rock-salt NbC [Fm-3m], (001) surface, 11.2 Å film by DFT (PBE) => surface energy σ 1.4 J/m2 [experimental value: NbC (Fm-3m): mean surface energy = 2.35 J/m²]
NaYS2 [R-3m] by SevenNet-l3i5 (machine-learned potential) => ΔH_f -1.9 eV per atom
BaThBr6 [No. 51], neutral Br-site vacancy (V_Br) (7-fold site), supercell of 32 atoms by rVV10 => total spin magnetic moment of the cell 1 Bohr magnetons, maximum site-projected spin moment 0.266 Bohr magnetons
zincblende AlAs, (1 1 0)-oriented surface, thickness t = 10.1 Å by BLYP (remark: doubtful: it includes the strain energy of another functional's geometry) => surface energy σ 0.6 J/m2
Ti2AgCu [No. 99] by DFT (PBEsol) => atomic volume 15 Å³ per atom
LiSn2As2 [No. 166], (11-20)-oriented surface, thickness t = 4.0 Å by DFT (PBEsol) => mean nearest-neighbour distance 2.644 Å, slab thickness between the outermost nuclei 2.514 Å, shortest interatomic distance 2.641 Å
Sn2PbSi [No. 11], (0 1 0)-oriented surface, thickness t = 6.7 Å by r2SCAN meta-GGA => computed band gap 0.0 eV
Sn4SiCGe4 [No. 44] by DFT (PBEsol) => density of states N(E) averaged over approximately E_F ± 0.4 eV 0.163 states/eV per atom